Calculated properties

Q: What does DFT-r2SCAN give for substitutional Al on the Mo sublattice paired with a single Mo vacancy in Mo<sub>3</sub>Al (Pm-3n, No. 223) (remark: not checked against measurements)?
A: The activation volume for migration is 3.2 Å^3, the Vineyard attempt frequency is 150 THz and the absolute value of the saddle-point imaginary phonon frequency is 4.0 THz.

Q: What does DFT-r2SCAN give for a native Al interstitial (Al<sub>i</sub>) in Al<sub>4</sub>Ca (I4/mmm, No. 139) (remark: not checked against measurements)?
A: The migration volume ΔV<sub>m</sub> along [001] is 2.1 Å^3, the harmonic TST attempt frequency (Vineyard) for hops along c is 8.0 THz and the unstable-mode frequency (magnitude) at the saddle point for diffusion along [001] is 1.8 THz.

Task: estimate the DFT-r2SCAN result for a Si monovacancy (V<sub>Si</sub>) in Rh<sub>2</sub>Si (Pnma, No. 62) (remark: not checked against measurements).
Answer: migration volume along a 7.7 Å^3, Vineyard attempt frequency along a 5.6 THz and magnitude of the imaginary frequency at the saddle point for migration along a 5.5 THz

Q: What does DFT-r2SCAN give for substitutional Nb on the Si sublattice paired with a single Si vacancy in NbSi<sub>2</sub> (P6<sub>2</sub>22, No. 180) (remark: not checked against measurements)?
A: The migration volume ΔV<sub>m</sub> along [001] is 3.1 Å^3, the harmonic TST attempt frequency (Vineyard) for hops along c is 18 THz and the unstable-mode frequency (magnitude) at the saddle point for diffusion along [001] is 3.0 THz.

Task: estimate the DFT-r2SCAN result for Ta on Al's site paired with one Al vacancy in Al3Ta (I4/mmm) (D022 structure) (remark: not checked against measurements).
Answer: in-plane migration volume ΔV<sub>m</sub> (basal plane) 1.8 Å^3, Vineyard attempt frequency in the basal plane 15 THz and magnitude of the imaginary frequency at the saddle point for basal-plane migration 3.9 THz

Q: What does DFT-r2SCAN give for a native Zr interstitial (Zr<sub>i</sub>) in ZrSi<sub>2</sub> (Cmcm, No. 63) (remark: not checked against measurements; a lower path may exist)?
A: The migration volume ΔV<sub>m</sub> along [001] is 7.9 Å^3, the harmonic TST attempt frequency (Vineyard) for hops along c is 1.2 THz and the unstable-mode frequency (magnitude) at the saddle point for diffusion along [001] is 3.6 THz.

Q: What does DFT-r2SCAN give for Lu–Si vacancy pair in LuSi (Cmcm, No. 63) (remark: not checked against measurements; a lower path may exist)?
A: The migration volume along a is -2.3 Å^3, the Vineyard attempt frequency along a is 200 THz and the magnitude of the imaginary frequency at the saddle point for migration along a is 2.9 THz.

Q: What does DFT-r2SCAN give for substitutional Si on the Mo sublattice paired with a single Mo vacancy in Mo<sub>5</sub>Si<sub>3</sub> (I4/mcm, No. 140) (remark: not checked against measurements; a lower path may exist)?
A: The in-plane migration volume ΔV<sub>m</sub> (basal plane) is 8.7 Å^3, the Vineyard attempt frequency in the basal plane is 2.0 THz and the magnitude of the imaginary frequency at the saddle point for basal-plane migration is 3.0 THz.

Q: What does DFT-r2SCAN give for a native Al interstitial (Al<sub>i</sub>) in RuAl (Pm-3m, No. 221) (remark: not checked against measurements; its lowest form is Al on Ru's site plus Ru interstitial; a lower path may exist; uses lower magnetic states in which it wasn't relaxed)?
A: The activation volume for migration is -1.1 Å^3, the Vineyard attempt frequency is 7.7 THz and the absolute value of the saddle-point imaginary phonon frequency is 2.2 THz.

Q: What does DFT-r2SCAN give for a Zr monovacancy (V<sub>Zr</sub>) in ZrSi (Cmcm, No. 63) (remark: not checked against measurements; a lower path may exist)?
A: The ΔV<sub>m</sub> (b axis) is 13.0 Å^3, the Vineyard prefactor for migration along b is 58 THz and the unstable-mode frequency (magnitude) at the saddle point for diffusion along the b axis is 4.1 THz.

Q: What does DFT-r2SCAN give for a native Pt interstitial (Pt<sub>i</sub>) in PtAl<sub>2</sub> (Fm-3m, No. 225) (remark: not checked against measurements)?
A: The activation volume for migration is 7.2 Å^3, the Vineyard attempt frequency is 4.5 THz and the absolute value of the saddle-point imaginary phonon frequency is 2.4 THz.

Task: estimate the DFT-r2SCAN result for Y vacancy in YSi (Cmcm) (remark: not checked against measurements; a lower path may exist).
Answer: ΔV<sub>m</sub> (b axis) 12.5 Å^3, Vineyard prefactor for migration along b 11 THz and unstable-mode frequency (magnitude) at the saddle point for diffusion along the b axis 3.2 THz

Q: What does DFT-r2SCAN give for a Cu monovacancy (V<sub>Cu</sub>) in Cu<sub>3</sub>Al (Pmmn, No. 59) (with the a axis shorter than b) (remark: not checked against measurements)?
A: The migration volume along a is 2.4 Å^3, the Vineyard attempt frequency along a is 5.7 THz and the magnitude of the imaginary frequency at the saddle point for migration along a is 2.9 THz.

Task: estimate the DFT-r2SCAN result for substitutional Si on the Ti sublattice paired with a single Ti vacancy in TiSi (Pnma, No. 62) (remark: not checked against measurements; its lowest form is 2 × Ti vacancy plus Si interstitial; a lower path may exist; uses lower magnetic states in which it wasn't relaxed).
Answer: migration volume ΔV<sub>m</sub> along [001] 7.1 Å^3, harmonic TST attempt frequency (Vineyard) for hops along c 7.2 THz and unstable-mode frequency (magnitude) at the saddle point for diffusion along [001] 1.8 THz

Task: estimate the DFT-r2SCAN result for a native Ti interstitial (Ti<sub>i</sub>) in TiSi<sub>2</sub> (Fddd, No. 70) (with a the shortest axis and c the longest) (remark: not checked against measurements).
Answer: migration volume along a 1.4 Å^3, Vineyard attempt frequency along a 30 THz and magnitude of the imaginary frequency at the saddle point for migration along a 2.1 THz

Q: What does DFT-r2SCAN give for substitutional Ir on the Si sublattice paired with a single Si vacancy in IrSi (Pnma, No. 62) (remark: not checked against measurements; the perfect crystal would probably distort at 0 K; the crystal distorts easily, so it may depend on the cell)?
A: The ΔV<sub>m</sub> (b axis) is 5.4 Å^3, the Vineyard prefactor for migration along b is 2.0 THz and the unstable-mode frequency (magnitude) at the saddle point for diffusion along the b axis is 4.0 THz.

Task: estimate the DFT-r2SCAN result for a native Al interstitial (Al<sub>i</sub>) in Al<sub>3</sub>Ir (P6<sub>3</sub>/mmc, No. 194) (remark: not checked against measurements; may depend on the cell's size; may not be converged with the cell's size; uses lower magnetic states in which it wasn't relaxed; the crystal distorts easily, so it may depend on the cell).
Answer: in-plane migration volume ΔV<sub>m</sub> (basal plane) -5.0 Å^3, Vineyard attempt frequency in the basal plane 130 THz and magnitude of the imaginary frequency at the saddle point for basal-plane migration 3.0 THz

Task: estimate the DFT-r2SCAN result for a Hf monovacancy (V<sub>Hf</sub>) in HfSi (Pnma, No. 62) (remark: not checked against measurements; a lower path may exist).
Answer: migration volume ΔV<sub>m</sub> along [001] 9.7 Å^3, harmonic TST attempt frequency (Vineyard) for hops along c 13 THz and unstable-mode frequency (magnitude) at the saddle point for diffusion along [001] 2.4 THz

Q: What does DFT-r2SCAN give for a native Al interstitial (Al<sub>i</sub>) in Cu<sub>2</sub>Al<sub>3</sub> (P-3m1, No. 164) (remark: not checked against measurements)?
A: The in-plane migration volume ΔV<sub>m</sub> (basal plane) is 2.0 Å^3, the Vineyard attempt frequency in the basal plane is 2.9 THz and the magnitude of the imaginary frequency at the saddle point for basal-plane migration is 1.7 THz.

Q: What does DFT-r2SCAN give for substitutional Pd on the Si sublattice paired with a single Si vacancy in PdSi (Pnma, No. 62) (remark: not checked against measurements; a lower path may exist)?
A: The migration volume along a is 5.3 Å^3, the Vineyard attempt frequency along a is 7.9 THz and the magnitude of the imaginary frequency at the saddle point for migration along a is 2.2 THz.

Task: estimate the DFT-r2SCAN result for interstitial Ca in CaSi (Cmcm) (remark: not checked against measurements; uses lower magnetic states in which it wasn't relaxed).
Answer: migration volume ΔV<sub>m</sub> along [001] 4.0 Å^3, harmonic TST attempt frequency (Vineyard) for hops along c 23 THz and unstable-mode frequency (magnitude) at the saddle point for diffusion along [001] 2.9 THz

Task: estimate the DFT-r2SCAN result for a native Si interstitial (Si<sub>i</sub>) in Ru<sub>2</sub>Si (Pnma, No. 62) (remark: not checked against measurements; a lower path may exist).
Answer: ΔV<sub>m</sub> (b axis) 0.7 Å^3, Vineyard prefactor for migration along b 1.8 THz and unstable-mode frequency (magnitude) at the saddle point for diffusion along the b axis 1.6 THz

Task: estimate the DFT-r2SCAN result for a Rh monovacancy (V<sub>Rh</sub>) in RhSi (Pnma, No. 62) (remark: not checked against measurements; a lower path may exist).
Answer: migration volume along a 3.8 Å^3, Vineyard attempt frequency along a 49 THz and magnitude of the imaginary frequency at the saddle point for migration along a 3.2 THz

Q: What does DFT-r2SCAN give for Re vacancy in Al6Re (Cmcm) (remark: not checked against measurements; a lower path may exist; may not be converged with the cell's size)?
A: The ΔV<sub>m</sub> (b axis) is 1.6 Å^3, the Vineyard prefactor for migration along b is 57 THz and the unstable-mode frequency (magnitude) at the saddle point for diffusion along the b axis is 1.7 THz.